Simulation summary

Ca2PbTiO6 [I4/m] by PBEsol+U => computed band-gap energy 1.73 eV